Computed values

[r2SCAN] a-InGaZnO4 (cooling rate 3 K/ps), O atom (bonded to 1 In, 2 Ga and 1 Zn; 3.93 Å from the defect) at interstitial H (charge -1; as H on metal; nearest metals In at 1.8 Å, Zn at 1.9 Å, Zn at 2.1 Å, Zn at 2.3 Å and In at 3.2 Å) (remark: such values missed their lab check; a learned potential made the glass; usually not the lowest form at this charge; includes a lasting rearrangement of the glass): C_Q(¹⁷O) = -3.29 MHz, EFG tensor asymmetry = 0.65
[r2SCAN] amorphous multicomponent oxide with In, Ga and Zn cations in a mole ratio of 2:1:2, O atom (bonded to 2 In and 2 Zn; 3.76 Å from the defect) at interstitial H (charge +1; as a hydroxyl; nearest metals Ga at 2.3 Å, Ga at 2.5 Å, Zn at 2.7 Å, Ga at 3.3 Å and In at 3.3 Å) (remark: such values missed their lab check; a learned potential made the glass; includes a lasting rearrangement of the glass): C_Q(¹⁷O) = 1.92 MHz, EFG tensor asymmetry = 0.88